Calculated properties

TiNbWAl (F-43m) by HISS → N(E) within ~0.4 eV of EF 0.317 states/eV per atom
Ca3Mg3In8 (C2/m), neutral V_{Ca} (17-fold site), 28-atom host supercell by r2SCAN+SOC → N(E) within ~0.4 eV of EF 0.325 states/eV per atom